compound & space group & case & method & remark & mean electron mass [electron masses] \\
\hline
BaSrF2I2 & Imma & - & LAK & - & 0.47 \\
Zr2GeSi3N8 & R3m & - & DFT-PBEsol & - & 0.22 \\
TlPbI3 & Cmcm & - & DFT (r2SCAN) & - & 0.37 \\
CuAg$_3$I$_4$ & P-43m & - & DFT-PBE & - & 0.17 \\
Al$_4$In$_2$As$_5$P & Cm & - & PBEsol+D3 & - & 0.08 \\
Cd$_5$HgS$_3$Se$_3$ & Pm & - & mBJ & - & 0.19 \\
ordered Mg$_{0.1}$Zn$_{0.1}$Cd$_{0.8}$Se & Pm & - & DFT (LDA) & - & 0.07 \\
ordered W$_{0.5}$Mo$_{0.5}$SSe & Cm & - & r²SCAN+D3(BJ) & doubtful & 0.55 \\
Mg$_2$TiGeO$_6$ & R3 & - & DFT-PBE & - & 1.35 \\
GaAl4Sb5 & R3m & - & DFT (r2SCAN) & - & 0.10 \\
ordered Ga$_{0.8}$Al$_{0.2}$P$_{0.6}$Sb$_{0.4}$ & Cm & - & DFT-PBE & doubtful & 0.06 \\
YScAl2N4 & I-4m2 & - & RPBE & doubtful & 0.38 \\
Mg$_2$Zn$_3$CdSSe$_5$ & P3m1 & - & DFT-PBE & - & 0.14 \\
ordered Mg$_{0.5}$Zn$_{0.5}$Cl$_2$ & P2/m & 2D sheet, 2 monolayers & PBEsol+D3(BJ) & - & 0.62 \\
ordered LiI$_{0.75}$Cl$_{0.25}$ & Pm-3m & - & DFT-PBEsol & - & 0.37 \\
ordered K$_{0.5}$Na$_{0.5}$SbO$_3$ & R3 & - & r²SCAN+D3(BJ) & - & 0.43 \\
BN & P-6m2 & 2D sheet, 3 monolayers & GLLB-SC & - & 0.55 \\
ordered MgSi$_{0.75}$Ge$_{0.25}$N$_2$ & P1 & - & PBE+D3 & - & 0.33 \\
SnPtS2Se2 & P2/m & sheet, 2 layers & GLLB-SC & - & 1.21 \\
GaAl3Sb2As2 & Pm & - & DFT-PBEsol & - & 0.07 \\
ordered Ga$_{0.5}$Al$_{0.5}$BN$_2$ & Cm & - & DFT-PBEsol & doubtful & 0.73 \\
ordered GaSe$_{0.5}$S$_{0.5}$ & P6$_3$mc & - & GLLB-SC & doubtful & 0.50 \\
Y2TaNbO8 & C222 & - & DFT-PBE & doubtful & 0.50 \\
La$_2$YH$_6$F$_3$ & R-3m & - & DFT-PBEsol & doubtful & 1.71 \\